tetragonal Y3ZnN [P4/mmm, no. 123] | DFT (PBEsol) | bulk elastic modulus 83 GPa